We ran r2SCAN meta-GGA on Cu3N [No. 182] and found that its minimum optical phonon frequency ω_min at the Γ point (imaginary modes negative) is -57.42 cm^-1.
We ran r2SCAN meta-GGA on ordered In0.5Al0.5P [No. 115] and found that its atomic volume is 23.0 Å³ per atom.
We ran PET-OMAD-S (machine-learned potential) on ordered In0.5Ga0.5Se [No. 160] and found that its heat of formation is -0.37 eV atom⁻¹.
When Al3Ga2InAs6 [No. 156] is calculated with GFN1-xTB (tight binding), the atomic volume is 22.9 Å³ per atom.
When BiPbPtO6 [No. 149] is calculated with vdW-DF3-opt2, the average DOS within approximately ±0.2 eV of the Fermi level is 0.358 states/eV per atom.
When TaTl3S4 [No. 217] is calculated with DFT-LDA, the minimum optical phonon frequency ω_min at the Γ point (imaginary modes negative) is 31.15 cm^-1.
When Ru2PtTi [No. 123] is calculated with DFT (PBEsol), the elastic constant C13 is 217.6 GPa, the elastic constant C33 is 391.8 GPa, the elastic constant C44 is 204.4 GPa, the orientationally averaged unscreened plasma frequency is 6.434 eV, the Drude ħω_p (ab-plane component) is 6.546 eV and the c-axis Drude plasma frequency is 6.205 eV.
We ran HSE06 hybrid DFT on Al4RhBaSi2 [No. 123] and found that its atomic volume is 18.9 Å³ per atom.